{"compound": "MgIn2SnAs4", "space_group": "Aem2", "method": "vdW-DF3-opt2", "remark": "doubtful: it includes the strain energy of another functional's geometry", "energy relative to the I4̄2m ordering [meV atom⁻¹]": 8.231}